First-principles data

DFT-r2SCAN run on IrN2 (space group P21/c), -2.25% biaxial strain in the (100) plane, other dimensions held finished: hole mass (harmonic mean over directions) = 0.413 m_e, mean in-plane stress, positive in tension = -25.25 GPa
vdW-DF3-opt2 run on Ba2CaSeO6 (space group #225) finished: bulk modulus = 119 GPa